{"compound": "Si(CH3)3* → Si(CH3)2* + CH3* on Ru(0001)", "method": "rev-vdW-DF2", "remark": "this method missed its lab check", "transition-state energy relative to the adsorbed reactant [eV]": 0.17}